RbAu2PSe4 in I222, at 1.5 GPa; HSE06; calculated Eg: 1.76 eV
MgInAlSe4 in I-4, +1% biaxial strain in the (110) plane; r²SCAN+D3(BJ); calculated Eg: 2.34 eV
Sc3Cu2Al in P4/mmm; HSE06; calculated Eg: 0.00 eV
magnesium silicon nitride in P3m1, on the lattice of MgGeN2; HSEsol; calculated Eg: 2.31 eV; vs measured: unstrained MgSiN2 (Pna21): band gap = 5.6 eV (X-ray emission and absorption)
LaRh2B2N in I4/mmm; r²SCAN-L; calculated Eg: 0.00 eV
Ca4AsSeSCl in I-4m2, +0.5% uniaxial strain along [100]; B3LYP; calculated Eg: 2.66 eV
Ta5TiC3 in P3m1; AM05; calculated Eg: 0.00 eV
MgYAlGe2 in P3m1; HSE06; calculated Eg: 0.00 eV